Calculated properties

[GGA-PBEsol] CoPtCu3 (Cm): magnetic moment per atom = 0.32 μB/atom
[r2SCAN+SOC] MgNbPt2 (P4/mmm, tetragonal), neutral missing Nb atom (VNb), 32-atom cell: DOS near EF (about ±0.4 eV) = 0.471 states/eV per atom
[HSE] In5Sb3S3 (Pmm2, orthorhombic): unit-cell edge length a = 4.392 Å, b-axis length = 13.12 Å, cell length c = 6.364 Å, density = 4.689 g/cc, nearest-neighbor distance averaged over all atoms = 2.575 Å, average distance from Sb to its 4 nearest neighbors = 2.801 Å
[DD-PBE0] MgHgZn4S6 (P3m1): calculated widest gap in the density of states around EF = 2.110 eV, calculated energy gap between occupied and unoccupied states = 2.110 eV